Calculated properties

At the r2SCAN level, NiAu2Zn (Fm-3m) shows a volume of 15 Å^3/atom.
At the r2SCAN+rVV10 level, Ta2WTe4Se2 (P3m1) shows a net spin moment of 0.0 μB per atom.
At the r2SCAN+rVV10 level, triclinic C28H36S2 (P-1) shows a VB1–VB2 splitting of 0.40 eV.
According to r2SCAN, orthorhombic FeNi4Pt3 (Immm) has a Fe 3d PDOS per atom integrated over occupied states of 6.4, a barycentre of the filled part of the Fe 3d band referenced to the Fermi energy of -3.94 eV, a Ni 3d PDOS per atom integrated over occupied states of 8.8, a barycentre of the filled part of the Ni 3d band referenced to the Fermi energy of -2.15 eV, a Pt 5d PDOS per atom integrated over occupied states of 9.0 and a barycentre of the filled part of the Pt 5d band referenced to the Fermi energy of -3.96 eV.
At the r2SCAN level, orthorhombic Mg7Rh2In2 (Immm) shows a ħω_p of 4.90 eV, an rms Fermi velocity ⟨v_F²⟩^(1/2) of 7.31 ×10⁵ m/s, a product of resistivity and mean free path of 15.8 ×10⁻¹⁶ Ω m², a smallest principal plasma frequency of 4.31 eV, a largest principal value of ω_p of 5.89 eV and a ρλ product along the best axis of 11.9 ×10⁻¹⁶ Ω m².
At the r2SCAN+U level, tetragonal KBaPuBr6 (P4_2nm) shows a formation energy from the elements of -2.1 eV atom⁻¹.
According to r2SCAN, hexagonal HfV6P4 (P-6m2) (remark: metallic, and in good metals electrons carry most of the heat) has a K/μ of 2.12, a compressional wave velocity of 6.66 km s⁻¹, a transverse sound velocity of 3.58 km s⁻¹, an average sound velocity of 4.00 km s⁻¹, a Debye temperature θ_D of 500 K and a κ_ph,min of 1.4 W/(m·K).
At the r2SCAN level, orthorhombic Sc3Au4Zn2 (Amm2) shows a L* value of 80, a CIE a* of 0.00, a b* coordinate in CIELAB colour space of 6 and a CIE 1976 a,b chroma of 6.